First-principles data

crystal; symmetry; functional; result
Y4Pt3Zn; Pmm2; r2SCAN; "plasma frequency 3.59 eV; root-mean-square Fermi velocity 4.48 ×10⁵ m/s; product of electrical resistivity ρ and carrier mean free path λ 18.6 ×10⁻¹⁶ Ω m²; minimum plasma energy ħω_p 2.38 eV; max. plasma freq. 4.11 eV; resistivity–mean free path product along the best axis 13.7 ×10⁻¹⁶ Ω m²"
Ti2Te2S; P21/m; r2SCAN; "shear elastic modulus 27.5 GPa; Young's modulus 68.8 GPa; Poisson coefficient 0.25; calculated density 5.42 g/cm^3; B 45.2 GPa; A^U 1.6"
La2AgAuZn4; Amm2; r2SCAN; "elastic constant C11 95.0 GPa; elastic constant C12 59.5 GPa; elastic constant C13 59.8 GPa; elastic constant C22 128 GPa; elastic constant C23 47.2 GPa; elastic constant C33 123 GPa"
Ta3WMo8; P1; r2SCAN; "mean Bader charge on tantalum atoms 0.54 e; mean Bader charge on tungsten atoms -0.44 e; mean Bader charge on molybdenum atoms -0.15 e"
Sc2Zn2Ga3; Cmcm; r2SCAN; interband ε_2 averaged over 800–2500 nm 31
TlBr2; I41/a; r²SCAN+rVV10 shifted to the HSE06 gap; "refractive index perpendicular to the c axis at 589 nm 2.33; n_c(589 nm) 2.32"
C7H15NO4; P21; r²SCAN+rVV10; "hydrostatic pressure coefficient of the energy gap -20.2 meV/GPa; calculated band gap volume deformation potential 0.40 eV; calculated hydrostatic deformation potential of the lowest direct gap (dE/d ln V) 0.53 eV; B 19.9 GPa"
Ca2ZnGe3; P63/mmc; r2SCAN; "NN Zn–Ge separation 2.41 Å; NN Ge–Ge separation 2.60 Å; NN Ca–Ge separation 3.05 Å"